{"compound": "AgCd3Nb6", "space_group": "Amm2, #38", "method": "r2SCAN", "density of states N(E) averaged over approximately EF ± 0.4 eV [states/eV per atom]": 0.593, "highest Gamma-point phonon wavenumber of the calculated cell [1/cm]": 234.5}
{"compound": "Hf4S3Se3Te2", "space_group": "P3m1, #156", "method": "r2SCAN", "density of states N(E) averaged over approximately EF ± 0.4 eV [states/eV per atom]": 0.198}
{"compound": "ZnPd2Ca2", "space_group": "C2/m, #12", "method": "PBEsol", "density of states N(E) averaged over approximately EF ± 0.4 eV [states/eV per atom]": 0.402}
{"compound": "Ni2CuAuSn8", "space_group": "I4/mmm", "method": "optB88-vdW", "density of states N(E) averaged over approximately EF ± 0.4 eV [states/eV per atom]": 0.447}
{"compound": "AuAg2MnS4", "space_group": "I-42m, #121", "method": "TM", "density of states N(E) averaged over approximately EF ± 0.4 eV [states/eV per atom]": 0.409, "degree of spin polarisation around EF [%]": 50.80, "largest on-site spin moment [μ_B]": 2.383}
{"compound": "Rh3Pd3Zn3InGa2", "space_group": "Cmm2", "method": "rMS-RPBEl", "density of states N(E) averaged over approximately EF ± 0.4 eV [states/eV per atom]": 0.338}
{"compound": "AlAuZr", "space_group": "Amm2, #38", "method": "r²SCAN+D3(BJ)", "density of states N(E) averaged over approximately EF ± 0.4 eV [states/eV per atom]": 0.555}
{"compound": "CuCN2", "space_group": "Cmcm, #63", "method": "PBEsol+SOC", "density of states N(E) averaged over approximately EF ± 0.4 eV [states/eV per atom]": 0.543}
{"compound": "SnGaMn", "space_group": "I4mm, #107", "system": "+0.5% (001) biaxial strain", "method": "HISS", "density of states N(E) averaged over approximately EF ± 0.4 eV [states/eV per atom]": 0.362, "largest on-site spin moment [μ_B]": 4.589}
{"compound": "Ag3Zn3Au2La4", "space_group": "Fmm2, #42", "method": "HSE06", "density of states N(E) averaged over approximately EF ± 0.4 eV [states/eV per atom]": 0.583}
{"compound": "Al8Au3Ni", "space_group": "Pm-3m, #221", "method": "r2SCAN", "remark": "doubtful", "density of states N(E) averaged over approximately EF ± 0.4 eV [states/eV per atom]": 0.294}
{"compound": "Pt2MoTa5", "space_group": "P-4m2, #115", "method": "r2SCAN", "density of states N(E) averaged over approximately EF ± 0.4 eV [states/eV per atom]": 0.917, "polycrystalline shear modulus in the Voigt-Reuss-Hill approximation [GPa]": 106.3, "VRH Young's modulus [GPa]": 278.6, "highest Gamma-point phonon wavenumber of the calculated cell [1/cm]": 249.0, "E_mix (ref. Mo3Pt and Ta3Pt, both Pm-3n) [meV/atom]": -19.46, "Poisson's ratio (Hill)": 0.311}
{"compound": "In5Al3", "space_group": "Amm2, #38", "method": "HISS", "density of states N(E) averaged over approximately EF ± 0.4 eV [states/eV per atom]": 0.373, "highest Gamma-point phonon wavenumber of the calculated cell [1/cm]": 169.4}
{"compound": "Ba2CoGe", "space_group": "Cm", "method": "HSE06", "density of states N(E) averaged over approximately EF ± 0.4 eV [states/eV per atom]": 0.419, "degree of spin polarisation around EF [%]": 6.19}
{"compound": "W2RuAl3", "space_group": "P63/mmc", "method": "HSE06", "density of states N(E) averaged over approximately EF ± 0.4 eV [states/eV per atom]": 0.366}
{"compound": "GaAgSc", "space_group": "Imm2, #44", "method": "optB86b-vdW", "density of states N(E) averaged over approximately EF ± 0.4 eV [states/eV per atom]": 0.591}
{"compound": "AgPd2Ca2", "space_group": "C2/m, #12", "method": "optPBE-vdW", "density of states N(E) averaged over approximately EF ± 0.4 eV [states/eV per atom]": 0.342}
{"compound": "AuPt2Ba3As3", "space_group": "R32, #155", "method": "r2SCAN", "density of states N(E) averaged over approximately EF ± 0.4 eV [states/eV per atom]": 0.394, "highest Gamma-point phonon wavenumber of the calculated cell [1/cm]": 205.1}
{"compound": "CdSnS", "space_group": "P21/m", "method": "PBEsol", "remark": "doubtful: the cells may differ in a second way, such as a distortion that only some of them made, so their differences needn't come from the stated change", "density of states N(E) averaged over approximately EF ± 0.4 eV [states/eV per atom]": 0.261}
{"compound": "Pt3NbS8", "space_group": "P-3m1, #164", "method": "r²SCAN+SOC", "density of states N(E) averaged over approximately EF ± 0.4 eV [states/eV per atom]": 0.307}
{"compound": "CdZn2Ti3", "space_group": "Cmmm, #65", "method": "HSE06", "density of states N(E) averaged over approximately EF ± 0.4 eV [states/eV per atom]": 0.438, "degree of spin polarisation around EF [%]": 15.15, "largest on-site spin moment [μ_B]": 1.006}
{"compound": "Sn3Ge5", "space_group": "P-43m", "method": "r2SCAN", "density of states N(E) averaged over approximately EF ± 0.4 eV [states/eV per atom]": 0.057, "highest Gamma-point phonon wavenumber of the calculated cell [1/cm]": 249.1, "enthalpy of mixing ΔH_mix with respect to pure Fd-3m germanium and Fd-3m tin [meV/atom]": 45.68}
{"compound": "Sn4AgPd", "space_group": "P4/mmm, #123", "method": "OFR2", "density of states N(E) averaged over approximately EF ± 0.4 eV [states/eV per atom]": 0.456}
{"compound": "Rh2IrTe3S6", "space_group": "C2/m, #12", "method": "HSE06", "density of states N(E) averaged over approximately EF ± 0.4 eV [states/eV per atom]": 0.232}